We ran r2SCAN meta-GGA on SnInAgZr (Pmmm) and found that its CIE L* is 79, its color coordinate a* is 0.00, its b* (CIELAB color) is 1 and its metric chroma C*ab is 1.

We ran r2SCAN meta-GGA on SrAl3B4O12 (R32) and found that its energy distance to the opposite-spin VBM is 0.04 eV.

When RuNi4Ca2Ge3 (P-4m2) is calculated with r2SCAN meta-GGA, the maximum spin moment within an atomic sphere is 0.97 μB.

When Pd2HfY (R-3m) is calculated with r2SCAN meta-GGA, the mean Bader effective charge QB of Y is 1.71 e, the mean Bader effective charge QB of Hf is 1.47 e and the mean Bader effective charge QB of Pd is -1.59 e.